Simulation summary

According to HSE06, a lead dopant on a silver site in RbAg2PS2Se2 in No. 5 (1 in every 8 substituted) has a computed widest gap near the Fermi level of 1.110 eV, a computed gap between filled and empty levels of 0.809 eV, a net spin moment of the cell of 1 μB and a largest spin moment on one atom of 0.270 μB. At the PET-OMat-S (machine-learned potential) level, a scandium dopant on a copper site in anti-ReO3 copper nitride (1 in every 24 substituted) shows a substitution energy of -1.03 eV. According to PBEsol, a neutral vacant indium site in a sheet of InCrS3 (supercell of 20 atoms) has a net spin moment of the cell of 9 μB and a largest spin moment on one atom of 2.610 μB. At the PET-OMAD-S (machine-learned potential) level, Al2SbAs in No. 65 shows a volume of 27.2 Å³ per atom. At the r²SCAN level, a thin film exposing the (001) face of TiPtAu (about 8 Å thick, orientation given in the ordered crystal's axes, with silver in place of the outermost gold) shows a density of states within about 0.2 eV of the Fermi level of 0.797 states/eV per atom. At the r²SCAN level, the LaIrGe (001) surface in No. 198 (9.7 Å thick layer) shows a mean distance to the nearest neighbour of 2.558 Å, a distance between the film's outermost nuclei of 8.392 Å and a shortest distance between two atoms of 2.357 Å. According to LDA, MnFe2Ni3 in Amm2 has a density of states within about 0.2 eV of the Fermi level of 1.597 states/eV per atom, a spin polarisation near the Fermi level of 11.44 % and a largest spin moment on one atom of 2.557 μB. At the PBEsol level, a neutral Co interstitial in MoCo3Si5 in I-4m2 (36-atom cell, from the pure elements) shows a formation energy of -0.59 eV. At the v2-sregTM level, the Pt4NiGa (100) surface in No. 65 (7.8 Å thick layer) shows a work function of 5.28 eV. According to PBEsol, Sc4TiIr5 in No. 123 has a bulk modulus of 188 GPa. According to HSE06, the (11-20) surface of SnGe4S4Te in R3m (7.8 Å film) has a computed smallest direct gap of 1.323 eV. According to r2SCAN+SOC, the Ta4VGe3 (100) surface in No. 140 (10.0 Å thick layer) has a density of states within about 0.2 eV of the Fermi level of 0.656 states/eV per atom.